DFT results

A-La2O3, point defect C_La, total magnetic moment 1 μB for q = -2 and 2 μB for q = -3, metastable configuration at q = -3 by r2SCAN (remark: it has rearranged away from the named sites; one charge is never the lowest (negative U); the same atoms are lower as another defect; such values missed their lab check) => relaxation energy (charge -2, from the geometry of charge -3) 0.89 eV, Huang Rhys factor (charge -2, from the geometry of charge -3) 30, effective phonon energy (charge -2, along the -2/-3 configuration coordinate) 23 meV, effective phonon energy (charge -3, along the -2/-3 configuration coordinate) 22 meV
monoclinic HfO2 in P21/c, #14, Al_Hf-Al_Hf, μ_tot(q = +2) = 2 μB, μ_tot(q = +1) = 1 μB by HISS (remark: the same atoms are lower as another defect; from an extrapolated curve; such values missed their lab check) => relaxation energy (charge +2, from the geometry of charge +1) 1.65 eV, Huang Rhys factor (charge +2, from the geometry of charge +1) 45
bixbyite In2O3, point defect F_i, μ_tot(q = 0) = 1 μB, μ_tot(q = -1) = 0 μB by r2SCAN (remark: such values missed their lab check) => relaxation energy (charge -1, from the geometry of charge 0) 1.52 eV
anatase TiO2 in I41/amd, #141, point defect Co_Ti, total magnetic moment 3 μB for q = +2 and 2 μB for q = +1, metastable configuration at q = +1 by r2SCAN (remark: the same atoms are lower as another defect; the spin is unsure; such values missed their lab check) => relaxation energy (charge +1, from the geometry of charge +2) 0.93 eV
diamond cubic Si in Fd-3m, #227, C_Si-Na_i, μ_tot(q = +1) = 0 μB, μ_tot(q = 0) = 1 μB by HSE06 (remark: one charge is never the lowest (negative U); the pair isn't bound at some charges; from an extrapolated curve; such values missed their lab check) => relaxation energy (charge 0, from the geometry of charge +1) 0.47 eV
B4 ZnO, In_Zn-V_O, total magnetic moment 0 μB for q = +3 and 1 μB for q = +2, metastable configuration at q = +2 by HSE06 (remark: one charge is never the lowest (negative U); the pair isn't bound at some charges; from an extrapolated curve; such values missed their lab check) => relaxation energy (charge +2, from the geometry of charge +3) 1.26 eV
β-Si3N4, B_Si-C_Si, total magnetic moment 1 μB for q = 0 and 0 μB for q = -1, metastable configuration at q = -1 by HSE06 (remark: the pair isn't bound at some charges; such values missed their lab check) => relaxation energy (charge 0, from the geometry of charge -1) 0.87 eV, Huang Rhys factor (charge 0, from the geometry of charge -1) 12, effective phonon energy (charge 0, along the 0/-1 configuration coordinate) 64 meV, relaxation energy (charge -1, from the geometry of charge 0) 0.95 eV, Huang Rhys factor (charge -1, from the geometry of charge 0) 12, effective phonon energy (charge -1, along the 0/-1 configuration coordinate) 70 meV
cubic diamond (C), point defect Co_C, μ_tot(q = +1) = 0 μB, μ_tot(q = 0) = 1 μB by DD-r2SCAN (remark: such values missed their lab check) => relaxation energy (charge +1, from the geometry of charge 0) 0.27 eV, Huang Rhys factor (charge +1, from the geometry of charge 0) 5.6, effective phonon energy (charge +1, along the +1/0 configuration coordinate) 49 meV, relaxation energy (charge 0, from the geometry of charge +1) 0.26 eV, Huang Rhys factor (charge 0, from the geometry of charge +1) 5.2, effective phonon energy (charge 0, along the +1/0 configuration coordinate) 50 meV
4H-SiC in P63mc, #186, As_Si-Cl_C, hk configuration, Si(h) and C(k) sites, total magnetic moment 1 μ_B for q = +3 and 0 μ_B for q = +2 by DD-r2SCAN (remark: the pair isn't bound at some charges; such values missed their lab check) => relaxation energy (charge +3, from the geometry of charge +2) 0.56 eV, Huang Rhys factor (charge +3, from the geometry of charge +2) 19, effective phonon energy (charge +3, along the +3/+2 configuration coordinate) 26 meV, relaxation energy (charge +2, from the geometry of charge +3) 0.54 eV, Huang Rhys factor (charge +2, from the geometry of charge +3) 14, effective phonon energy (charge +2, along the +3/+2 configuration coordinate) 35 meV
rutile SnO2 in P42/mnm, Ag on Sn's site, net spin 0 μB at charge +1 and 1 μB at charge 0 by r2SCAN (remark: such values missed their lab check) => relaxation energy (charge +1, from the geometry of charge 0) 0.65 eV, Huang Rhys factor (charge +1, from the geometry of charge 0) 12, effective phonon energy (charge +1, along the +1/0 configuration coordinate) 43 meV, relaxation energy (charge 0, from the geometry of charge +1) 0.75 eV, Huang Rhys factor (charge 0, from the geometry of charge +1) 14, effective phonon energy (charge 0, along the +1/0 configuration coordinate) 43 meV
monoclinic ZrO2, point defect N_O, O site surrounded by 3 Zr atoms averaging 2.09 Å away, m_tot(q = +2) = 1 μB, m_tot(q = +1) = 0 μB, q = +2 not in its ground-state configuration by DD-r2SCAN (remark: one charge is never the lowest (negative U); such values missed their lab check) => relaxation energy (charge +2, from the geometry of charge +1) 1.35 eV, Huang Rhys factor (charge +2, from the geometry of charge +1) 27, effective phonon energy (charge +2, along the +2/+1 configuration coordinate) 45 meV, relaxation energy (charge +1, from the geometry of charge +2) 1.36 eV, Huang Rhys factor (charge +1, from the geometry of charge +2) 27, effective phonon energy (charge +1, along the +2/+1 configuration coordinate) 46 meV
ZnGaInO4 in P2/m, #10, Al_Ga-V_Zn, ordered cations, spin moment of 1 μB in the +1 charge state and 0 μB in the 0 charge state by HSE06 (remark: one charge is never the lowest (negative U); such values missed their lab check) => relaxation energy (charge +1, from the geometry of charge 0) 1.26 eV, Huang Rhys factor (charge +1, from the geometry of charge 0) 36, effective phonon energy (charge +1, along the +1/0 configuration coordinate) 31 meV, relaxation energy (charge 0, from the geometry of charge +1) 1.57 eV, Huang Rhys factor (charge 0, from the geometry of charge +1) 43, effective phonon energy (charge 0, along the +1/0 configuration coordinate) 34 meV
hexagonal GaN, F_N-Sc_Ga, μ_tot(q = +2) = 0 μB, μ_tot(q = +1) = 1 μB by HSE06 (remark: one charge is never the lowest (negative U); from an extrapolated curve; such values missed their lab check) => relaxation energy (charge +1, from the geometry of charge +2) 1.34 eV
ZrHfO4 in Pc, #7, V_O-V_O, O site with Hf×2, Zr×2 at ⟨d⟩ = 2.19 Å plus O site with Hf×2, Zr×2 at ⟨d⟩ = 2.19 Å, spin moment 1 μB at q = -1, 0 μB at q = -2, metastable configuration for q = -2 by HSE06 (remark: one charge is never the lowest (negative U); such values missed their lab check) => relaxation energy (charge -1, from the geometry of charge -2) 0.68 eV, Huang Rhys factor (charge -1, from the geometry of charge -2) 20, effective phonon energy (charge -1, along the -1/-2 configuration coordinate) 24 meV, relaxation energy (charge -2, from the geometry of charge -1) 0.63 eV, Huang Rhys factor (charge -2, from the geometry of charge -1) 17, effective phonon energy (charge -2, along the -1/-2 configuration coordinate) 25 meV
hexagonal BN, point defect N_B, μ_tot(q = +2) = 0 μB, μ_tot(q = +1) = 1 μB by HSE06 (remark: such values missed their lab check) => relaxation energy (charge +2, from the geometry of charge +1) 0.45 eV, Huang Rhys factor (charge +2, from the geometry of charge +1) 3.5, effective phonon energy (charge +2, along the +2/+1 configuration coordinate) 117 meV, relaxation energy (charge +1, from the geometry of charge +2) 0.49 eV, Huang Rhys factor (charge +1, from the geometry of charge +2) 3.7, effective phonon energy (charge +1, along the +2/+1 configuration coordinate) 121 meV
tetragonal TiSrO3 in I4/mcm, #140, point defect Re_Ti, μ_tot(q = +3) = 0 μB, μ_tot(q = +2) = 1 μB by HISS (remark: depends on the cell's size; may include a distortion of the host itself; such values missed their lab check) => relaxation energy (charge +3, from the geometry of charge +2) 1.05 eV, Huang Rhys factor (charge +3, from the geometry of charge +2) 18, effective phonon energy (charge +3, along the +3/+2 configuration coordinate) 49 meV, relaxation energy (charge +2, from the geometry of charge +3) 1.05 eV, Huang Rhys factor (charge +2, from the geometry of charge +3) 19, effective phonon energy (charge +2, along the +3/+2 configuration coordinate) 48 meV
bixbyite Y2O3, point defect Ge_Y, Y site surrounded by 6 O atoms averaging 2.28 Å away, m_tot(q = -1) = 0 μB, m_tot(q = -2) = 1 μB, q = -1 not in its ground-state configuration by HISS (remark: such values missed their lab check) => relaxation energy (charge -1, from the geometry of charge -2) 1.58 eV
wurtzite AlN in P63mc, Sb on N's site, net spin 0 μB at charge +4 and 1 μB at charge +3, in a metastable form at charge +3 by r2SCAN (remark: one charge is never the lowest (negative U); the spin is unsure; a lower electronic state was found; an unsure charge correction; one charge would lose its carrier to a band; such values missed their lab check) => relaxation energy (charge +4, from the geometry of charge +3) 0.69 eV, Huang Rhys factor (charge +4, from the geometry of charge +3) 30, effective phonon energy (charge +4, along the +4/+3 configuration coordinate) 17 meV, relaxation energy (charge +3, from the geometry of charge +4) 1.32 eV, Huang Rhys factor (charge +3, from the geometry of charge +4) 57, effective phonon energy (charge +3, along the +4/+3 configuration coordinate) 20 meV
diamond-cubic Ge in Fd-3m, W on Ge's site, net spin 2 μB at charge 0 and 1 μB at charge -1 by DD-r2SCAN (remark: the spin is unsure; such values missed their lab check) => relaxation energy (charge 0, from the geometry of charge -1) 0.06 eV, Huang Rhys factor (charge 0, from the geometry of charge -1) 2.9, effective phonon energy (charge 0, along the 0/-1 configuration coordinate) 20 meV, relaxation energy (charge -1, from the geometry of charge 0) 0.06 eV, Huang Rhys factor (charge -1, from the geometry of charge 0) 2.9, effective phonon energy (charge -1, along the 0/-1 configuration coordinate) 20 meV
beta-Ga2O3, S_O-V_O, O sites: CN = 3 to Ga, d_avg = 1.91 Å, and CN = 4 to Ga, d_avg = 2.01 Å, M = 0 μB (q = +2), 1 μB (q = +1), metastable at q = +1 by HISS (remark: one charge is never the lowest (negative U); such values missed their lab check) => relaxation energy (charge +2, from the geometry of charge +1) 1.30 eV, Huang Rhys factor (charge +2, from the geometry of charge +1) 37, effective phonon energy (charge +2, along the +2/+1 configuration coordinate) 30 meV, effective phonon energy (charge +1, along the +2/+1 configuration coordinate) 26 meV
Si2N2O in Cmc21, Sb on Si's site, net spin 0 μB at charge +1 and 1 μB at charge 0 by HSE06 (remark: such values missed their lab check) => relaxation energy (charge +1, from the geometry of charge 0) 1.76 eV, Huang Rhys factor (charge +1, from the geometry of charge 0) 58, effective phonon energy (charge +1, along the +1/0 configuration coordinate) 27 meV, relaxation energy (charge 0, from the geometry of charge +1) 1.70 eV, Huang Rhys factor (charge 0, from the geometry of charge +1) 47, effective phonon energy (charge 0, along the +1/0 configuration coordinate) 32 meV
alpha-Al2O3 in R-3c, #167, point defect Mo_i, μ_tot(q = +1) = 1 μB, μ_tot(q = 0) = 0 μB by HSE06 (remark: such values missed their lab check) => relaxation energy (charge +1, from the geometry of charge 0) 1.11 eV, Huang Rhys factor (charge +1, from the geometry of charge 0) 13, effective phonon energy (charge +1, along the +1/0 configuration coordinate) 80 meV, relaxation energy (charge 0, from the geometry of charge +1) 1.10 eV, Huang Rhys factor (charge 0, from the geometry of charge +1) 13, effective phonon energy (charge 0, along the +1/0 configuration coordinate) 79 meV
MgO in Fm-3m, Tc on Mg's site, net spin 2 μB at charge +1 and 1 μB at charge 0 by DD-r2SCAN (remark: such values missed their lab check) => relaxation energy (charge +1, from the geometry of charge 0) 1.28 eV, Huang Rhys factor (charge +1, from the geometry of charge 0) 16, effective phonon energy (charge +1, along the +1/0 configuration coordinate) 79 meV, relaxation energy (charge 0, from the geometry of charge +1) 1.28 eV, Huang Rhys factor (charge 0, from the geometry of charge +1) 16, effective phonon energy (charge 0, along the +1/0 configuration coordinate) 78 meV
α-quartz SiO2 in P3221, As on Si's site next to C on O's site, net spin 1 μB at charge 0 and 0 μB at charge -1 by r2SCAN (remark: it has rearranged away from the named sites; such values missed their lab check) => relaxation energy (charge 0, from the geometry of charge -1) 1.19 eV, Huang Rhys factor (charge 0, from the geometry of charge -1) 28, effective phonon energy (charge 0, along the 0/-1 configuration coordinate) 34 meV, relaxation energy (charge -1, from the geometry of charge 0) 1.21 eV, Huang Rhys factor (charge -1, from the geometry of charge 0) 27, effective phonon energy (charge -1, along the 0/-1 configuration coordinate) 37 meV